First-principles data

As2Te3 (R3c, #161) by G0W0@r2SCAN (with r2SCAN's spin-orbit coupling added) -> minimum vertical band gap from one-shot GW with spin-orbit coupling 1.65 eV, calculated minimum direct gap minus fundamental gap from G0W0 with spin-orbit coupling 0.15 eV
C2NF3 (R3m) by G0W0@r2SCAN -> minimum vertical band gap from one-shot GW with spin-orbit coupling 13.07 eV, calculated minimum direct gap minus fundamental gap from G0W0 with spin-orbit coupling 0.00 eV